First-principles data

## GaN:Si (P63mc, [Si] = 2.7×10²¹ cm⁻³, 6.25% of N sites), periodic dopants in the neutral charge state, lattice vectors of the r2SCAN-relaxed undoped host, spin-orbit effects omitted
LAK on r2SCAN geometries results
remark: not checked against measurements
magnetic moment per dopant atom: 0.56 μ_B
site-projected magnetic moment of Si: 0.12 μ_B
magnetic moment on the neighbours of Si: 0.10 μ_B

## Cd-doped GaN (P63mc, 2.08% of Ga sites substituted, 9.2×10²⁰ cm⁻³), periodic dopants in the neutral charge state, lattice vectors of the r2SCAN-relaxed undoped host, spin-orbit effects omitted
LAK on r2SCAN geometries results
remark: not checked against measurements
magnetic moment per dopant atom: 0.68 μ_B
site-projected magnetic moment of Cd: 0.03 μ_B
magnetic moment on the neighbours of Cd: 0.25 μ_B